- a-Al₂O₃-coated a-InGaZnO₄, Zn atom (bonded to 4 O at 1.87 to 2.16 Å; 2.3 Å from the defect's centre; 0.8 Å into the amorphous InGaZnO4 from the interface) at an O vacancy (charge +2; 0.2 Å into the amorphous InGaZnO4 from the interface) in a stack: PBEsol ΔSCF on HSE06 geometries (remark: atoms' shifts narrowly missed their lab check; one small model of the interface; includes a wider rearrangement of the stack) ΔBE (Zn 2p, same atom, with defect minus without) 0.78 eV, initial-state contribution to the Zn 2p core-level shift relative to the same atom without the defect 0.84 eV, final-state (screening) contribution to the Zn 2p binding energy shift relative to the same atom in the defect-free structure -0.06 eV
- ordered Hf₀.₅Zr₀.₅O₂ (Pc, no. 7), H-Mg pair (Hᵢ–Mg_Hf), net spin 1 μB at charge 0 and 0 μB at charge -1, in a metastable form at charge -1: DD-r²SCAN (remark: one charge is never the lowest (negative U); the host also self-traps holes; such values missed their lab check) Franck-Condon photoionization energy for hole release from charge 0 2.91 eV
- a-In-Zn-O (cation ratio In:Zn = 1:3), Zn atom (bonded to 4 O; 2.53 Å from the defect) at an O vacancy with one H 3.2 Å away (charge -1; as H on metal; the missing O was bonded to 4 Zn; the metals nearest to the vacant site are Zn at 1.5 Å, Zn at 1.6 Å, Zn at 2.0 Å, Zn at 2.7 Å and Zn at 3.2 Å): r2SCAN (remark: not checked against measurements; a learned potential made the glass; it may ionize in a larger cell; metals trap two of the electrons, and in HSE06 such forms are almost never as stable as charge +1; without the cell's charged background, about 0.2 eV higher per unit of positive charge; with the core hole its sign may differ) ΔEB(Zn 1s, initial state) with respect to the pristine-film Zn average 0.12 eV, ΔEB(Zn 1s, initial state) with respect to the same site in the defect-free cell 0.01 eV
- Al[CH₃CH(CH₂)CH₃]3 adsorbed on Ni₂Al₃(101̄1) terminated by a layer of Al atoms: RPBE//rev-vdW-DF2 (remark: the same calculation in rev-vdW-DF2 missed its lab check; some starts fell apart, so it may be short-lived) E_ads (negative if bound) 0.30 eV, reaction energy of formation from solid aluminum, gaseous CH₄ and gaseous H₂ 9.95 eV
- bare Au(111), Cl atom (bonded to 3 Au of the surface) of the adsorbed product of the step SiH2Cl2 → SiH2Cl* + Cl*, coverage 0.86 per nm²: r²SCAN+rVV10 (remark: the real surface's full reconstruction is left out; the product may have lower forms) length of the shortest bond from chlorine to surface gold 2.63 Å, length of the longest bond from chlorine to surface gold 2.64 Å, vertical position with respect to the top non-H surface atom prior to adsorption 1.9 Å
- GaP (F-43m), in shear on (111) along [-1-12], other stresses relaxed: PBEsol (remark: not checked against measurements) shear strain (engineering) at peak stress 28 %
- gaseous AlH(nBu), name: butylhydridoaluminium: binary-encounter-Bethe (BEB) theory on G0W0 levels//ωB97X-D3(BJ) (remark: not checked against measurements) electron energy at the ionization cross section maximum 65 eV
- cobalt monosilicide (CoSi) (P2₁3, no. 198), boron trapped by the cobalt vacancy, B next to 3 Co and 4 Si, including the vacancy's formation, B taken from B2H6 with release of H2, removed Co referred to the pure element: RPBE on rescaled r²SCAN geometries (remark: not checked against measurements) dissolution energy neglecting zero-point vibrations 3.75 eV, E_sol incl. r2SCAN ZPE 3.40 eV
- Cl-passivated Si(001)-2×1, reaction P(SiH3)3(g) + Cl* → P(SiH3)2* + SiH3Cl(g) (exchange with a surface group; the two bonds swap partners) at a surface Si atom, 2.36 nm² cell: rev-vdW-DF2//r²SCAN+rVV10 (remark: not checked against measurements; includes a rearrangement after desorption) largest energy rise from any state to any later state along the reaction coordinate, including product desorption 1.18 eV
- bare α-MoO3(010), ligand transfer O* + SOF2 → O-SOF* + F*, which hands F to a top Mo atom (originally bonded to 6 O), 1.29 nm² cell: HSE06-D3(BJ)//r²SCAN+rVV10 (remark: not checked against measurements; the slab may be too thin) intrinsic activation energy (relative to the adsorbed reactant) 1.98 eV, ΔETS (relative to the separated reactants) 1.79 eV, activation energy of the reverse reaction 1.19 eV, overall activation barrier (maximum energy increase from any state to a subsequent one) 1.98 eV
- a-Al₃O₃N, reaction Al-O + NH3 → Al-NH2 + H-O of one molecule with one Al-O bond, at one 1.77 Å bond picked as typical, with the attacked Al bonded to 3 O and 1 N, and the leaving O to 3 Al at angles of 112° and 114° to the bond: transition-state theory on r²SCAN+rVV10 (remark: not checked against measurements; a learned potential made the glass; other bonds change too; may be several orders of magnitude too high; the search is unsure in glasses with a metal; includes the molecule's move from another atom, where it may react more easily; the attacked bond doesn't fully break; a higher saddle may lie on the way; no tunnelling or back reaction) log10 of the first-order rate constant in s⁻¹ at 25 °C for a molecule adjacent to the bond -28.0
- Al₂O₃/Ga-terminated GaSb(001), Ga atom (bonded to 1 H at 1.74 Å, 2 O at 1.88 to 1.97 Å and 1 Sb at 2.54 Å; 0.8 Å into the GaSb from the interface) in a stack: r²SCAN ΔSCF on HSE06 geometries (remark: atoms' shifts narrowly missed their lab check; one small model of the interface) Ga 2p core-level shift with respect to the mean binding energy in the GaSb interior 0.20 eV
- wurtzite gallium mononitride (P6₃mc, no. 186), Mg-Fe pair (Mg_Ga–Fe_Ga), charge 0, spin 2, about Cs symmetry, nucleus: Ga with 4 N at 1.94 to 1.97 Å, 3.2 Å from the atom with the most spin, mean of 2 alike: HSE06 (remark: the isotropic part lacks core polarization) isotropic hyperfine parameter a(⁶⁹Ga) 11.1 MHz, dipolar hyperfine coupling T(⁶⁹Ga) (A∥ = A_iso + 2T) 1.21 MHz
- clean (111)A surface of InP with 2×2 reconstruction, neutral C atom on P's site, 1.80 nm² cell: r²SCAN+rVV10 (remark: a carrier lies partly on the slab's underside) Bader charge of the C atom (in the second atomic layer (a threefold site)) -1.12 e, net Bader charge on the C atom, fourth atomic layer -1.37 e, Bader atomic charge of C in layer 6 -1.38 e
- a-Ga-Zn-O (cation ratio Ga:Zn = 5:1), O atom (bonded to 3 Ga at 1.82 to 1.95 Å) (the higher in coupling of 2 such), defect-free, quenched sample 3: HSE06 on r²SCAN geometries (remark: such values missed their lab check; a learned potential made the glass) ¹⁷O quadrupolar coupling constant C_Q 6.25 MHz
- elemental phosphorus (P) (Cmce, no. 64), black-phosphorus-type structure, axes a < c < b, in tension along [001], other stresses relaxed: r²SCAN+rVV10 relative change in volume ΔV/V0 under 30% tensile strain 17.6 %, relative change in volume ΔV/V0 under 32.5% tensile strain 16.1 %
- TaB2 (P6/mmm), Ag on Ta's site: RPBE on r²SCAN geometries (remark: not checked against measurements) defect formation energy of dissolved Ag, chemical potentials fixed by bulk Ag and bulk Ta 3.88 eV
- a-InGaZnO (In:Ga:Zn = 4:1:1), In atom (bonded to 6 O; 3.89 Å from the defect) at an O vacancy with one H 3.2 Å away (charge -1; as H on metal; the missing O was bonded to 2 In, 1 Ga and 1 Zn; the metals nearest to the vacant site are Ga at 1.5 Å, In at 1.9 Å, In at 2.1 Å, Ga at 3.7 Å and In at 3.8 Å): r2SCAN (remark: not checked against measurements; a learned potential made the glass; it may ionize in a larger cell; metals trap two of the electrons, and in HSE06 such forms are almost never as stable as charge +1; includes a lasting rearrangement of the glass; without the cell's charged background, about 0.2 eV higher per unit of positive charge; with the core hole its sign may differ) ΔEB(In 1s, initial state) with respect to the pristine-film In average 0.33 eV, ΔEB(In 1s, initial state) with respect to the same site in the defect-free cell 0.03 eV
- tantalum(III) nitride (TaN) (P6̄m2, no. 187), bromine trapped by the nitrogen vacancy, Br next to 6 Ta and 8 N, including the vacancy's formation, Br taken from Br2 gas, removed N referred to the pure element: r²SCAN+rVV10 on rescaled r²SCAN geometries (remark: not checked against measurements) dissolution energy neglecting zero-point vibrations 8.35 eV, E_sol incl. r2SCAN ZPE 8.40 eV
- ruthenium at a Σ = 19 (331)[11̄0] symmetrical tilt boundary in an fcc copper bicrystal, substituting on the most open Cu site, one solute atom per 1.11 nm²: r2SCAN (remark: this method missed its lab check) segregation energy ΔE_seg from a bulk Cu substitutional site (negative if bound) 0.07 eV
- otherwise clean Ge(001)-(2×1) surface, reaction SiH2CH3* → SiH(CH3)* + H* (decomposition of an adsorbed fragment; the group's H moves to a surface Ge atom that is bonded to its site, and its Si atom bonds to a surface Ge atom that is bonded to its site) at neighbouring atoms of two dimers in one row (Ge-SiH2CH3 and Ge-H), 2.56 nm² cell: HSE06-D3(BJ)//r²SCAN+rVV10 (remark: r2SCAN+rVV10 missed its lab check on barriers; a state with two lone dangling bonds may have a lower, spin-polarized form; the reference surface relaxed to a lower form) barrier height 0.61 eV, activation energy of the reverse reaction 0.42 eV
- hydroxyl-covered monoclinic ZrO₂(1̄11) with a bridging OH density of 4.5 × 10¹⁴ cm⁻², C atom (in C3H9NOZr; bonded to 2 H, N and C) of the adsorbed product of the step (O)2Zr(NEtMe)2* + H2O → (O)2Zr(NEtMe)(OH)* + HNEtMe (earlier: Zr(NEtMe)4 binds at O-H and loses NEtMe as HNEtMe, then the grafted group loses NEtMe as HNEtMe to another O-H), coverage 0.75 per nm²: r²SCAN ΔSCF on r²SCAN+rVV10 geometries (remark: not checked against measurements; the product may have lower forms) C 1s core-level shift (CLS) vs. gas-phase TEMAZ C bonded to 2 H, N and C -0.47 eV, initial-state part of the C 1s shift (relative to C bonded to 2 H, N and C in gaseous Zr(NEtMe)4) 0.25 eV, final-state (screening) part of the C 1s shift (relative to C bonded to 2 H, N and C in gaseous Zr(NEtMe)4) -0.72 eV
- zinc-blende gallium monoarsenide (F4̄3m, no. 216), Mn substitutional on Ga (Mn_Ga), charge 0, spin 2, about C3v symmetry, nucleus: As with 4 Ga at 2.45 to 2.46 Å, 6.2 Å from the atom with the most spin, mean of 3 alike: HSE06 (remark: the isotropic part lacks core polarization; in a test radical the isotropic part was over 25% off the all-electron value) principal HFCC A(⁷⁵As), smallest in magnitude -1.98 MHz, principal HFCC A(⁷⁵As), intermediate in magnitude 5.75 MHz, arsenic-75 hyperfine tensor eigenvalue with the largest absolute value 5.84 MHz
- silylation channel of the gas-phase Ti(CH₃)Cl₃ + Si₂Cl₆ reaction leading to Ti(SiCl₃)Cl₃ + SiCl₃CH₃: ωB97X-D3(BJ) Ti–C interatomic distance for the bond that reacts in the first reactant 2.01 Å, first-reactant Mayer bond order for the Ti–C bond that undergoes reaction 1.20, atomic charge of Ti in the first reactant from Hirshfeld population analysis 0.45 e, length of the Si-Si bond of the second reactant that undergoes reaction 2.31 Å, Mayer bond index of the reacting Si–Si bond of the second reactant 0.90, q_Hirshfeld(Si) at the reaction site in reactant 2 0.24 e